When an O vacancy with added NH near the interface of amorphous SiO2 on β-Ga2O3(-201) (1.0 Å into the β-Ga2O3 from interface 1) is calculated with DFT-HSE06 (remark: one site in one model; shallow levels aren't counted; the passivant doesn't stay bonded at the defect; includes a wider rearrangement of the stack; a more oxidized form may be more stable; a charge that is stable in HSE06 wasn't tried in r2SCAN), the stable charge state q for EF at valence-band maximum of β-Ga2O3 is 6 e and the stable charge state q for EF at conduction-band minimum of β-Ga2O3 is 0.00 e.
We ran TASK on interstitial O near the amorphous Al2O3/β-Ga2O3(-201) interface (0.7 Å into the β-Ga2O3 from interface 1, bonded to 3 Ga at charge +1, bonded to 3 Ga at charge -2) (remark: one site in one model; shallow levels aren't counted; the defect moves or rebonds away from this site; its depth differs with its charge) and found that its stable charge state q for EF at valence-band maximum of β-Ga2O3 is 1 e and its stable charge state q for EF at conduction-band minimum of β-Ga2O3 is -2 e.